Simulation summary

Within r2SCAN+U+rVV10, NaCrF6 (space group Pnma) is found to have a shear modulus of 14 GPa and a Young's modulus of 36 GPa.
Within r2SCAN+rVV10, ordered BeZr<sub>0.5</sub>Ti<sub>0.5</sub>Te (space group Amm2) is found to have a shear modulus of 37 GPa and a Young's modulus of 89 GPa.